Relaxed structures from a DFT study of SiH3(NMe2) adsorbed on α-quartz SiO2(10-10) with 7.6 vicinal silanols per nm²

They can include metastable forms and reference structures, such as a clean host or a free molecule. Learned potentials proposed many of the starting structures, and made any amorphous part.

A slab (C2H29NO70Si31), relaxed in r2SCAN+rVV10 with the first 50 atoms held:
133
Lattice="11.1211 0 0 0.9374 11.7659 0 0 0 30" pbc="T T F"
O 2.27 1.44 5
O 9.13 3.794 5
O 4.869 6.147 5
O 11.729 8.5 5
O 7.468 10.853 5
H 1.326 1.627 5.058
H 8.186 3.98 5.058
H 3.925 6.333 5.058
H 10.785 8.686 5.058
H 6.524 11.04 5.058
H 9.507 0.821 5.15
H 5.245 3.174 5.15
H 0.985 5.527 5.15
H 7.845 7.88 5.15
H 3.584 10.234 5.15
O 10.154 1.363 5.607
O 5.894 3.716 5.607
O 1.633 6.069 5.607
O 8.493 8.422 5.607
O 4.232 10.776 5.607
Si 2.844 0.477 6.166
Si 9.704 2.83 6.166
Si 5.443 5.183 6.166
Si 1.182 7.536 6.166
Si 8.042 9.889 6.166
O 4.239 1.069 6.729
O 11.099 3.422 6.729
O 6.838 5.776 6.729
O 2.577 8.129 6.729
O 9.437 10.482 6.729
O 1.736 0.404 7.335
O 8.596 2.757 7.335
O 4.335 5.111 7.335
O 11.195 7.464 7.335
O 6.935 9.817 7.335
O 6.589 1.14 7.897
O 2.328 3.493 7.897
O 9.188 5.846 7.897
O 4.928 8.199 7.897
O 11.788 10.553 7.897
Si 5.005 1.33 8.123
Si 0.744 3.684 8.123
Si 7.604 6.037 8.123
Si 3.343 8.39 8.123
Si 10.203 10.743 8.123
Si 8.002 1.723 8.425
Si 3.741 4.076 8.425
Si 10.601 6.429 8.425
Si 6.34 8.782 8.425
Si 2.079 11.135 8.425
O 9.004 0.482 8.651
O 4.746 2.836 8.652
O 0.485 5.19 8.651
O 7.342 7.541 8.654
O 3.082 9.895 8.652
O 4.424 0.275 9.199
O 11.308 2.638 9.225
O 7.06 4.986 9.217
O 2.794 7.344 9.225
O 9.649 9.695 9.216
O 0.931 0.153 9.818
O 7.812 2.507 9.82
O 3.553 4.864 9.818
O 10.404 7.218 9.817
O 6.13 9.564 9.816
Si 0.629 1.629 10.409
Si 7.52 3.989 10.393
Si 3.213 6.33 10.405
Si 10.056 8.685 10.403
Si 5.773 11.034 10.386
O 1.987 2.203 11.078
O 8.873 4.557 11.084
O 7.089 11.628 11.109
O 4.532 6.901 11.153
O 11.366 9.252 11.165
O 6.306 3.912 11.447
O 1.956 6.196 11.409
O 8.781 8.559 11.385
O 4.52 10.898 11.392
O 10.538 1.52 11.47
O 9.482 11.675 12.218
O 4.343 2.335 12.255
O 11.167 4.642 12.427
O 6.878 7.008 12.417
O 2.595 9.357 12.395
Si 6.977 0.186 12.453
Si 2.749 2.533 12.462
Si 9.58 4.908 12.493
Si 5.289 7.253 12.535
Si 1.009 9.598 12.546
Si 5.78 2.962 12.646
Si 9.96 0.593 12.67
Si 1.51 5.295 12.679
Si 8.339 7.673 12.666
Si 4.051 10.023 12.675
O 6.804 1.736 12.865
O 2.549 4.082 12.893
O 9.386 6.462 12.863
O 5.085 8.805 12.913
O 11.909 11.136 12.96
O 2.188 1.571 13.63
O 8.96 3.976 13.688
O 4.74 6.29 13.74
O 11.603 8.609 13.742
O 7.39 10.994 13.676
H 2.825 0.074 13.915
H 8.025 4.075 13.928
H 6.461 11.061 13.946
O 9.813 1.431 14.034
H 9.456 2.338 13.958
O 5.851 3.812 14.024
H 5.424 4.694 14.017
O 1.658 6.189 14.024
H 3.801 6.341 13.983
H 1.22 7.068 14.018
O 8.5 8.559 14.008
H 10.665 8.65 13.992
H 8.086 9.448 13.999
O 4.168 10.94 13.997
H 1.966 1.985 14.559
H 10.939 3.179 15.512
H 1.094 4.394 15.713
H 0.284 0.845 15.968
N 1.695 2.398 16.045
H 3.629 4.142 16.019
C 0.684 3.465 16.111
H 4.219 1.773 16.245
H 1.914 0.337 16.444
C 1.164 1.122 16.553
Si 3.283 2.848 16.645
H 0.348 3.639 17.141
H 0.875 1.194 17.608
H 3.284 2.988 18.126

A slab (C2H29NO70Si31), relaxed in r2SCAN+rVV10 with the first 50 atoms held:
133
Lattice="11.1211 0 0 0.9374 11.7659 0 0 0 30" pbc="T T F"
O 2.27 1.44 5
O 9.13 3.794 5
O 4.869 6.147 5
O 11.729 8.5 5
O 7.468 10.853 5
H 1.326 1.627 5.058
H 8.186 3.98 5.058
H 3.925 6.333 5.058
H 10.785 8.686 5.058
H 6.524 11.04 5.058
H 9.507 0.821 5.15
H 5.245 3.174 5.15
H 0.985 5.527 5.15
H 7.845 7.88 5.15
H 3.584 10.234 5.15
O 10.154 1.363 5.607
O 5.894 3.716 5.607
O 1.633 6.069 5.607
O 8.493 8.422 5.607
O 4.232 10.776 5.607
Si 2.844 0.477 6.166
Si 9.704 2.83 6.166
Si 5.443 5.183 6.166
Si 1.182 7.536 6.166
Si 8.042 9.889 6.166
O 4.239 1.069 6.729
O 11.099 3.422 6.729
O 6.838 5.776 6.729
O 2.577 8.129 6.729
O 9.437 10.482 6.729
O 1.736 0.404 7.335
O 8.596 2.757 7.335
O 4.335 5.111 7.335
O 11.195 7.464 7.335
O 6.935 9.817 7.335
O 6.589 1.14 7.897
O 2.328 3.493 7.897
O 9.188 5.846 7.897
O 4.928 8.199 7.897
O 11.788 10.553 7.897
Si 5.005 1.33 8.123
Si 0.744 3.684 8.123
Si 7.604 6.037 8.123
Si 3.343 8.39 8.123
Si 10.203 10.743 8.123
Si 8.002 1.723 8.425
Si 3.741 4.076 8.425
Si 10.601 6.429 8.425
Si 6.34 8.782 8.425
Si 2.079 11.135 8.425
O 9.007 0.483 8.652
O 4.745 2.837 8.651
O 0.482 5.188 8.653
O 7.342 7.541 8.653
O 3.081 9.895 8.652
O 4.443 0.283 9.219
O 11.319 2.635 9.219
O 7.05 4.99 9.223
O 2.792 7.342 9.219
O 9.625 9.689 9.2
O 0.948 0.154 9.82
O 7.816 2.51 9.817
O 3.543 4.863 9.818
O 10.395 7.212 9.816
O 6.132 9.568 9.817
Si 0.643 1.632 10.398
Si 7.47 3.975 10.402
Si 3.198 6.331 10.404
Si 10.032 8.68 10.387
Si 5.818 11.043 10.406
O 1.986 2.201 11.106
O 8.788 4.552 11.146
O 11.341 9.274 11.123
O 7.164 11.632 11.086
O 4.51 6.893 11.168
O 10.537 1.545 11.437
O 6.215 3.828 11.406
O 1.922 6.207 11.386
O 8.769 8.541 11.38
O 4.594 10.93 11.452
O 2.608 9.336 12.252
O 9.51 11.739 12.277
O 4.292 2.295 12.431
O 11.136 4.652 12.41
O 6.856 7.009 12.416
Si 6.978 0.171 12.485
Si 2.705 2.56 12.506
Si 9.547 4.904 12.527
Si 5.267 7.25 12.55
Si 1.037 9.606 12.472
Si 10.011 0.61 12.65
Si 5.758 2.942 12.683
Si 1.471 5.324 12.666
Si 8.316 7.674 12.674
Si 4.035 10.015 12.669
O 6.781 1.72 12.923
O 2.518 4.115 12.873
O 9.352 6.457 12.901
O 5.045 8.79 12.949
O 11.979 11.156 12.879
O 7.352 10.951 13.626
O 2.096 1.631 13.71
O 8.987 3.947 13.732
O 4.734 6.269 13.75
O 11.628 8.649 13.694
H 1.157 1.716 13.94
H 10.692 8.704 13.944
H 8.04 9.489 13.917
H 2.629 0.002 13.968
O 10.08 1.472 14.021
H 9.663 2.359 14.004
O 5.912 3.852 14.016
H 8.047 4.008 13.968
H 5.471 4.729 14.01
O 1.621 6.214 14.007
H 3.797 6.314 13.998
H 1.203 7.101 13.999
O 8.466 8.596 13.99
O 3.938 10.867 14.03
H 6.949 11.283 14.538
H 4.013 1.091 15.639
H 5.572 1.928 15.557
H 7.628 0.701 15.854
H 6.081 9.058 15.922
N 6.631 11.64 16.007
C 5 1.169 16.093
H 8.522 10.786 16.401
C 8.022 11.754 16.48
Si 5.765 10.267 16.713
H 4.321 10.562 16.738
H 4.887 1.504 17.131
H 7.135 0.324 17.521
H 6.256 10.076 18.105

A slab (C2H29NO70Si31), relaxed in r2SCAN+rVV10 with the first 50 atoms held:
133
Lattice="11.1211 0 0 0.9374 11.7659 0 0 0 30" pbc="T T F"
O 2.27 1.44 5
O 9.13 3.794 5
O 4.869 6.147 5
O 11.729 8.5 5
O 7.468 10.853 5
H 1.326 1.627 5.058
H 8.186 3.98 5.058
H 3.925 6.333 5.058
H 10.785 8.686 5.058
H 6.524 11.04 5.058
H 9.507 0.821 5.15
H 5.245 3.174 5.15
H 0.985 5.527 5.15
H 7.845 7.88 5.15
H 3.584 10.234 5.15
O 10.154 1.363 5.607
O 5.894 3.716 5.607
O 1.633 6.069 5.607
O 8.493 8.422 5.607
O 4.232 10.776 5.607
Si 2.844 0.477 6.166
Si 9.704 2.83 6.166
Si 5.443 5.183 6.166
Si 1.182 7.536 6.166
Si 8.042 9.889 6.166
O 4.239 1.069 6.729
O 11.099 3.422 6.729
O 6.838 5.776 6.729
O 2.577 8.129 6.729
O 9.437 10.482 6.729
O 1.736 0.404 7.335
O 8.596 2.757 7.335
O 4.335 5.111 7.335
O 11.195 7.464 7.335
O 6.935 9.817 7.335
O 6.589 1.14 7.897
O 2.328 3.493 7.897
O 9.188 5.846 7.897
O 4.928 8.199 7.897
O 11.788 10.553 7.897
Si 5.005 1.33 8.123
Si 0.744 3.684 8.123
Si 7.604 6.037 8.123
Si 3.343 8.39 8.123
Si 10.203 10.743 8.123
Si 8.002 1.723 8.425
Si 3.741 4.076 8.425
Si 10.601 6.429 8.425
Si 6.34 8.782 8.425
Si 2.079 11.135 8.425
O 4.746 2.837 8.65
O 9.007 0.483 8.651
O 0.482 5.188 8.653
O 7.342 7.541 8.654
O 3.082 9.895 8.652
O 4.443 0.284 9.222
O 11.323 2.634 9.219
O 7.056 4.989 9.225
O 2.788 7.342 9.216
O 9.626 9.688 9.201
O 0.949 0.154 9.821
O 7.818 2.507 9.818
O 3.545 4.866 9.817
O 10.395 7.211 9.816
O 6.127 9.568 9.817
Si 0.674 1.64 10.395
Si 7.482 3.974 10.402
Si 3.196 6.332 10.402
Si 10.036 8.68 10.387
Si 5.814 11.043 10.409
O 2.035 2.21 11.066
O 8.809 4.543 11.138
O 11.349 9.271 11.12
O 7.164 11.625 11.086
O 4.505 6.901 11.166
O 6.234 3.835 11.413
O 1.919 6.206 11.383
O 8.777 8.54 11.385
O 10.604 1.576 11.474
O 4.598 10.933 11.465
O 8.606 0.005 12.191
O 2.616 9.328 12.248
O 4.317 2.292 12.416
O 11.147 4.645 12.421
O 6.855 6.999 12.397
Si 7.018 0.18 12.455
Si 2.733 2.558 12.481
Si 9.557 4.89 12.526
Si 5.268 7.25 12.545
Si 1.046 9.598 12.468
Si 10.032 0.614 12.643
Si 5.778 2.941 12.685
Si 1.484 5.317 12.665
Si 8.316 7.658 12.665
Si 4.037 10.014 12.68
O 6.805 1.72 12.918
O 2.536 4.112 12.857
O 9.352 6.443 12.898
O 11.98 11.146 12.882
O 5.054 8.791 12.954
O 7.442 10.951 13.616
O 2.112 1.623 13.672
O 8.99 3.935 13.728
O 4.739 6.269 13.745
O 11.639 8.635 13.687
H 1.184 1.732 13.926
H 10.701 8.68 13.93
H 8.056 9.482 13.873
H 2.647 0.004 13.981
O 10.042 1.441 14.035
H 9.633 2.331 14.016
O 5.919 3.854 14.016
H 8.051 4.001 13.968
H 5.476 4.73 14
O 1.645 6.205 14.007
H 3.8 6.308 13.991
H 1.226 7.092 13.999
O 8.446 8.574 13.989
O 3.914 10.853 14.044
H 7.345 11.273 14.608
H 4.623 1.598 15.628
H 6.967 2.21 16.081
H 6.586 9.468 16.071
H 5.308 10.684 16.087
N 7.269 11.457 16.13
H 8.403 0.076 16.231
H 8.893 10.126 16.19
Si 5.827 1.345 16.449
C 6.283 10.427 16.5
C 8.62 11.106 16.591
H 6.208 10.315 17.588
H 8.679 11.055 17.685
H 5.499 1.526 17.89

A slab (C2H29NO70Si31), relaxed in r2SCAN+rVV10 with the first 50 atoms held:
133
Lattice="11.1211 0 0 0.9374 11.7659 0 0 0 30" pbc="T T F"
O 2.27 1.44 5
O 9.13 3.794 5
O 4.869 6.147 5
O 11.729 8.5 5
O 7.468 10.853 5
H 1.326 1.627 5.058
H 8.186 3.98 5.058
H 3.925 6.333 5.058
H 10.785 8.686 5.058
H 6.524 11.04 5.058
H 9.507 0.821 5.15
H 5.245 3.174 5.15
H 0.985 5.527 5.15
H 7.845 7.88 5.15
H 3.584 10.234 5.15
O 10.154 1.363 5.607
O 5.894 3.716 5.607
O 1.633 6.069 5.607
O 8.493 8.422 5.607
O 4.232 10.776 5.607
Si 2.844 0.477 6.166
Si 9.704 2.83 6.166
Si 5.443 5.183 6.166
Si 1.182 7.536 6.166
Si 8.042 9.889 6.166
O 4.239 1.069 6.729
O 11.099 3.422 6.729
O 6.838 5.776 6.729
O 2.577 8.129 6.729
O 9.437 10.482 6.729
O 1.736 0.404 7.335
O 8.596 2.757 7.335
O 4.335 5.111 7.335
O 11.195 7.464 7.335
O 6.935 9.817 7.335
O 6.589 1.14 7.897
O 2.328 3.493 7.897
O 9.188 5.846 7.897
O 4.928 8.199 7.897
O 11.788 10.553 7.897
Si 5.005 1.33 8.123
Si 0.744 3.684 8.123
Si 7.604 6.037 8.123
Si 3.343 8.39 8.123
Si 10.203 10.743 8.123
Si 8.002 1.723 8.425
Si 3.741 4.076 8.425
Si 10.601 6.429 8.425
Si 6.34 8.782 8.425
Si 2.079 11.135 8.425
O 4.746 2.837 8.65
O 9.007 0.483 8.651
O 0.482 5.188 8.653
O 7.342 7.541 8.653
O 3.082 9.895 8.652
O 4.442 0.284 9.222
O 11.322 2.634 9.219
O 7.056 4.99 9.225
O 2.788 7.343 9.217
O 9.627 9.688 9.201
O 0.949 0.155 9.821
O 7.818 2.507 9.818
O 3.545 4.866 9.816
O 10.395 7.211 9.816
O 6.127 9.568 9.817
Si 0.673 1.64 10.395
Si 7.481 3.974 10.402
Si 3.195 6.332 10.403
Si 10.035 8.68 10.387
Si 5.814 11.043 10.409
O 2.034 2.21 11.067
O 8.807 4.543 11.14
O 11.347 9.27 11.122
O 7.163 11.626 11.086
O 4.503 6.9 11.168
O 6.231 3.834 11.412
O 1.917 6.205 11.383
O 8.775 8.538 11.384
O 10.601 1.575 11.473
O 4.597 10.932 11.465
O 8.604 0.004 12.192
O 2.614 9.328 12.249
O 4.315 2.291 12.419
O 11.145 4.645 12.422
O 6.854 7 12.4
Si 7.017 0.179 12.456
Si 2.731 2.559 12.483
Si 9.555 4.891 12.527
Si 5.267 7.251 12.547
Si 1.044 9.599 12.47
Si 10.031 0.614 12.643
Si 5.777 2.94 12.685
Si 1.482 5.318 12.665
Si 8.315 7.658 12.666
Si 4.035 10.015 12.681
O 6.804 1.719 12.919
O 2.534 4.112 12.858
O 9.351 6.444 12.899
O 11.979 11.146 12.883
O 5.052 8.791 12.956
O 7.44 10.95 13.615
O 2.109 1.623 13.673
O 8.989 3.936 13.73
O 4.737 6.269 13.748
O 11.637 8.636 13.689
H 1.18 1.733 13.926
H 10.699 8.68 13.931
H 8.058 9.484 13.872
H 2.643 0.006 13.981
O 10.043 1.443 14.034
H 9.633 2.333 14.015
O 5.919 3.854 14.016
H 8.049 4.002 13.969
H 5.476 4.73 14.001
O 1.643 6.206 14.007
H 3.799 6.308 13.993
H 1.225 7.093 13.999
O 8.448 8.576 13.988
O 3.912 10.855 14.044
H 7.338 11.272 14.608
H 4.591 1.575 15.627
H 6.92 2.213 16.11
H 6.602 9.453 16.053
H 5.306 10.65 16.076
N 7.257 11.45 16.128
H 8.385 0.096 16.236
H 8.899 10.141 16.186
Si 5.79 1.329 16.457
C 6.284 10.404 16.488
C 8.611 11.115 16.591
H 6.208 10.283 17.575
H 8.668 11.06 17.685
H 5.444 1.49 17.896

A slab (C2H29NO70Si31), relaxed in r2SCAN+rVV10 with the first 50 atoms held:
133
Lattice="11.1211 0 0 0.9374 11.7659 0 0 0 30" pbc="T T F"
O 2.27 1.44 5
O 9.13 3.794 5
O 4.869 6.147 5
O 11.729 8.5 5
O 7.468 10.853 5
H 1.326 1.627 5.058
H 8.186 3.98 5.058
H 3.925 6.333 5.058
H 10.785 8.686 5.058
H 6.524 11.04 5.058
H 9.507 0.821 5.15
H 5.245 3.174 5.15
H 0.985 5.527 5.15
H 7.845 7.88 5.15
H 3.584 10.234 5.15
O 10.154 1.363 5.607
O 5.894 3.716 5.607
O 1.633 6.069 5.607
O 8.493 8.422 5.607
O 4.232 10.776 5.607
Si 2.844 0.477 6.166
Si 9.704 2.83 6.166
Si 5.443 5.183 6.166
Si 1.182 7.536 6.166
Si 8.042 9.889 6.166
O 4.239 1.069 6.729
O 11.099 3.422 6.729
O 6.838 5.776 6.729
O 2.577 8.129 6.729
O 9.437 10.482 6.729
O 1.736 0.404 7.335
O 8.596 2.757 7.335
O 4.335 5.111 7.335
O 11.195 7.464 7.335
O 6.935 9.817 7.335
O 6.589 1.14 7.897
O 2.328 3.493 7.897
O 9.188 5.846 7.897
O 4.928 8.199 7.897
O 11.788 10.553 7.897
Si 5.005 1.33 8.123
Si 0.744 3.684 8.123
Si 7.604 6.037 8.123
Si 3.343 8.39 8.123
Si 10.203 10.743 8.123
Si 8.002 1.723 8.425
Si 3.741 4.076 8.425
Si 10.601 6.429 8.425
Si 6.34 8.782 8.425
Si 2.079 11.135 8.425
O 4.744 2.836 8.65
O 9.004 0.482 8.653
O 0.484 5.189 8.652
O 7.343 7.542 8.652
O 3.082 9.895 8.652
O 4.454 0.284 9.223
O 11.301 2.634 9.212
O 7.049 4.99 9.219
O 2.785 7.341 9.218
O 9.644 9.693 9.214
O 0.946 0.157 9.817
O 7.802 2.509 9.817
O 3.542 4.86 9.817
O 10.4 7.213 9.818
O 6.14 9.569 9.817
Si 0.607 1.628 10.396
Si 7.464 3.978 10.403
Si 3.207 6.33 10.399
Si 10.062 8.683 10.398
Si 5.809 11.039 10.407
O 1.932 2.22 11.116
O 8.788 4.549 11.14
O 4.536 6.903 11.125
O 11.386 9.259 11.128
O 7.137 11.607 11.142
O 10.478 1.503 11.407
O 6.208 3.86 11.408
O 1.957 6.2 11.412
O 8.808 8.561 11.405
O 4.554 10.924 11.415
O 2.622 9.336 12.35
O 4.279 2.299 12.358
O 11.142 4.643 12.378
O 6.885 6.993 12.373
O 9.487 11.713 12.385
Si 6.962 0.2 12.52
Si 2.694 2.542 12.503
Si 9.556 4.898 12.517
Si 5.3 7.254 12.502
Si 1.04 9.601 12.502
Si 10.006 0.606 12.672
Si 5.728 2.963 12.672
Si 1.473 5.308 12.676
Si 8.334 7.667 12.671
Si 4.068 10.014 12.667
O 6.774 1.755 12.888
O 2.502 4.089 12.914
O 9.372 6.452 12.895
O 5.114 8.806 12.879
O 11.977 11.153 12.885
O 2.123 1.56 13.68
O 9.009 3.942 13.727
O 4.741 6.303 13.71
O 11.607 8.647 13.711
O 7.349 11.013 13.73
H 2.807 0.001 14.017
O 10.144 1.492 14.017
H 1.196 1.647 13.954
H 9.713 2.372 14.022
O 5.846 3.857 14.013
H 8.076 4.001 13.987
H 5.419 4.74 14.002
O 1.587 6.2 14.017
H 3.811 6.381 13.974
H 1.163 7.084 14.01
O 8.451 8.555 14.014
H 10.678 8.721 13.981
H 8.019 9.434 14.017
O 4.147 10.875 14.026
H 6.443 11.145 14.05
H 4.694 1.376 15.038
H 1.334 3.431 15.623
H 3.305 5.008 15.668
Si 4.277 1.771 16.421
C 1.766 2.972 16.525
H 1.466 1.923 16.553
N 3.206 3.096 16.555
C 3.659 4.472 16.557
H 4.747 4.52 16.58
H 3.6 0.582 16.996
H 5.529 2.098 17.147
H 1.316 3.475 17.39
H 3.272 5.006 17.435
